Simulation summary

Formula	System	Functional	Remark	Relative band velocity at EF (doped/undoped, with the dopant-array band-folding correction)	Band-unfolding weight on the Fermi surface [%]	P character of the band at the Fermi surface [%]	Projected weight of the undoped band on the atom to be replaced, at the Fermi surface [%]
Si3Ge (P-4m2) with P on 3.12% of the Ge sites (3.8×10²⁰ cm⁻³)	ordered alloy, periodic array of neutral dopants, at the undoped r2SCAN lattice, no spin-orbit coupling	HSE06 on r2SCAN geometries	not checked against measurements	1	92	4.6	1.3